First-principles data

HSE06 run on Co3PdNi in R3m, (11-20) surface, 7.6 Å film (remark: doubtful: the run may have ended in a false, metastable or unconverged electronic or spin state) finished: work function = 4.33 eV
r²SCAN+D3(BJ) run on TaNb4Ge3 in I4/mcm, (100) surface, 10.1 Å film finished: work function = 4.28 eV
r2SCAN run on Ba5Sr4Mg(101) slab in P4/mmm, film 8.6 angstroms in thickness finished: work function = 2.42 eV
HISS run on TiTaSn, (001) film, t ≈ 7 Å, outermost Sn atoms replaced with Sb finished: work function = 3.57 eV
HSE06 run on D023 MgAg3(100) slab, film 8.1 angstroms in thickness finished: work function = 3.88 eV
r2SCAN run on RuRhAlSi(110) slab in F-43m, film 6.2 angstroms in thickness finished: work function = 4.84 eV
r²SCAN+D3(BJ) run on Ca3CuIn3Si2(10-10) slab in P-62m, film 18.7 angstroms in thickness finished: work function = 3.11 eV
LDA run on Ir3PtAl4(110) slab in P4/mmm, film 10.3 angstroms in thickness finished: work function = 5.14 eV
r2SCAN run on BaAg3In(100) slab in I4mm, film 10.0 angstroms in thickness finished: work function = 3.36 eV
r2SCAN run on Pt2SnBi(11-20) slab in P-6m2, film 6.4 angstroms in thickness finished: work function = 4.47 eV
LDA run on VRh3(0001) slab in P63/mmc, film 6.4 angstroms in thickness finished: work function = 5.10 eV
SG4 run on V3Mo2Rh(110) slab in P4/mmm, film 4.3 angstroms in thickness finished: work function = 4.48 eV
LDA run on Y2ZnSn in P21/m, (100) surface, 11.2 Å film finished: work function = 3.98 eV
r2SCAN run on RhAsS(010) slab in Pmn21, film 9.4 angstroms in thickness (remark: doubtful) finished: work function = 4.66 eV
PBEsol run on Pt4Zn3Ga(100) slab in I4/mmm, film 8.0 angstroms in thickness finished: work function = 4.83 eV
r²SCAN+SOC run on ZrIr2Zn(110) slab in Fm-3m, film 8.9 angstroms in thickness finished: work function = 4.39 eV